We ran PET-MAD-S 1.6 (machine-learned potential) on Al1 Ga2 N1 P2 in #8 and found that its formation energy per atom is -0.6 eV/atom.
When Cl8 Hf1 Zr1 in #2 is calculated with SevenNet-0+D3(BJ) (machine-learned potential), the formation energy per atom is -2.0 eV/atom.
When an atomically thin sheet of Mo1 Nb1 Se4 in #51 (1-layer-thick film) is calculated with SevenNet-l3i5 (machine-learned potential) (remark: doubtful: it includes the strain energy of another functional's geometry), the formation energy per atom is -0.8 eV/atom.
We ran DFT-PBEsol on Mg3Sn in Pm-3m and found that its formation energy per atom is -0.2 eV/atom.
We ran DFT-PBE on NiAgIn3 in P3m1 and found that its formation energy per atom is 0.0 eV/atom.
When Al1 Ga2 In2 P5 in #160 is calculated with SevenNet-l3i5 (machine-learned potential), the formation energy per atom is -0.4 eV/atom.
We ran DFT (LDA) on Ge1 Ni4 Si3 in #38 (remark: doubtful: it includes the strain energy of another functional's geometry) and found that its formation energy per atom is -0.5 eV/atom.
When Al2 As2 Ga3 Sb3 in #160 is calculated with DFT-PBE, the formation energy per atom is -0.2 eV/atom.
When CuBS2 in I-42d is calculated with DFT-PBE, the formation energy per atom is -0.4 eV/atom.
We ran PET-OMAD-S (machine-learned potential) on an atomically thin sheet of B1 N1 in #187 (1-layer-thick film) (remark: doubtful: it includes the strain energy of another functional's geometry) and found that its formation energy per atom is -1.4 eV/atom.
As measured, MgF2 (P42/mnm) has a formation enthalpy of -264 kcal/mol (298 K). When rutile MgF2 in P42/mnm is calculated with TPSS (remark: doubtful: it includes the strain energy of another functional's geometry), the formation energy per atom is -3.6 eV/atom.
We ran PET-MAD-S 1.6+D3(BJ) (machine-learned potential) on As2 Ga2 In2 P1 Sb1 in #5 and found that its formation energy per atom is -0.3 eV/atom.
When Ta2AsP in Imm2 is calculated with DFT-PBEsol, the formation energy per atom is -0.8 eV/atom.
Measurements on In2O3 (C-M2O3 type, Ia-3) find a formation enthalpy of -926 kJ/mol (298 K). When In2O3 in Pbcn is calculated with rSCAN (remark: doubtful: it includes the strain energy of another functional's geometry), the formation energy per atom is -1.8 eV/atom.
We ran PET-MAD-S 1.6 (machine-learned potential) on N2 Nb1 V1 in #156 and found that its formation energy per atom is -1.0 eV/atom.
When InN (P63mc) is measured, the formation enthalpy is -4.6 kcal/mol (wurtzite, 298 K). When wurtzite InN in #186 is calculated with RPBE (remark: doubtful: it includes the strain energy of another functional's geometry), the formation energy per atom is 0.2 eV/atom.